tetragonal Ba2RuPtP (P4/nmm)
functional: r²SCAN+rVV10
interband ε2 (0.5 eV): 26
interband ε2 (0.75 eV): 25
interband ε2 (1 eV): 12
interband ε2 (1.25 eV): 12
interband ε2 (1.5 eV): 11
interband ε2 (2 eV): 7.6